DFT results

Sc at the Σ3 (111)[1-10] symmetric tilt grain boundary in bcc Mo, one solute atom per 0.69 nm² by PBEsol (remark: the same calculation in r2SCAN missed its lab check) => segregation energy from a substitutional site in bulk Mo (negative if bound) (most stable site) -0.31 eV